{"compound": "tetragonal BaCdFSb(102)", "space_group": "P4/nmm, No. 129", "system": "CdF termination above Sb, from the bulk band edges", "method": "r2SCAN+rVV10", "ionization potential [eV]": 3.64}
{"compound": "CsCa(N3)3·H2O", "space_group": "P-1", "system": "Cs vacancy", "method": "r2SCAN with HSE06 band edges", "remark": "further charges may be stable", "zero phonon line (electron capture at charge 0) [eV]": 3.85, "relaxation energy (electron capture at charge 0) [eV]": 0.98, "mean phonon energy (electron capture at charge 0) [meV]": 61, "classical barrier to nonradiative capture (electron capture at charge 0) [eV]": 2.10, "emission peak if radiative (electron capture at charge 0) [eV]": 2.87, "emission width at 300 K (electron capture at charge 0) [eV]": 0.63}
{"compound": "Mg3As2", "space_group": "Ia-3", "system": "O on As's site, site 24d at 0.27 0 0.25, in the growth that favours it most", "method": "r2SCAN with HSE06 band edges", "formation energy with Fermi level in mid gap [eV]": 2.00}
{"compound": "wurtzite GaN", "space_group": "P63mc", "system": "Mg on Ga's site next to a vacancy of Ga", "method": "HSE06", "remark": "Mg_Ga–v_Ga(-4) may not be converged; Mg_Ga–v_Ga can rearrange into a lower defect", "transition level above valence band (-3/-4) [eV]": 3.09, "transition level below conduction band (-3/-4) [eV]": 0.11}